DFT results

half-Heusler YNiSb, (100) face, treated as non-magnetic by r²SCAN (remark: may be polar) -> surface energy 1.31 J/m²